Simulation summary

* β-trisilicon tetranitride, complex formed by carbon substituting for silicon and phosphorus substituting for silicon, C1 geometry, q = -1: r²SCAN d$_{min}$(P–N) at the defect 1.536 Å, ⟨d(C–N)⟩ over 3 N neighbors of the defect C 1.518 Å, total magnetic moment (spin contribution) 0 Bohr magnetons